DFT results

Crystal  Symmetry  Case  Method  Result
calcium manganese tungsten nitride (Ca₂MnWN₄)  Pmn2₁  neutral antisite calcium on the manganese sublattice, 32-atom cell, from the pure elements  HSE06 hybrid DFT  defect formation energy -1.4 eV
AlB2-type HfB2  P6/mmm  (10-11) surface, 6.4 Å film  HSE06 hybrid DFT  electronic DOS in a window of about ±0.2 eV centered on the Fermi energy 0.219 states/eV per atom
Ba-Au-Al compound Ba₆Au₂Al  Fmmm  -  PET-OMAD-S (machine-learned potential)  atomic volume 40 Å^3/atom
lanthanum cobalt platinum arsenide (La₂Co₃PtAs₄)  P-4m2  -  r2SCAN meta-GGA  electronic DOS in a window of about ±0.4 eV centered on the Fermi energy 0.460 states/eV per atom; spin polarization P close to the Fermi level -7.27 %; largest local spin magnetic moment μ_spin 1.474 μB
Sc-Hf-Al compound ScHf₃Al₈  P3m1  neutral aluminum vacancy (site 2 of 4), 36-atom cell, from the pure elements  MACE-MPA-0 (machine-learned potential)  defect formation energy 1.7 eV
BaS₃ (barium trisulfide)  Aea2  (100) slab, 3.4 Å film  r²SCAN+SOC  IP 4.3 eV
Ca-Hg-Sn compound Ca₂HgSn  Fm-3m  (110) slab, 8.0 Å film  GGA-PBEsol  surface formation energy 0.7 J/m^2
Co-Cu-Al compound Co₂Cu₂Al  I4/mmm  (001) slab, 14.2 Å film  DFT-LDA  work function Φ 4.6 eV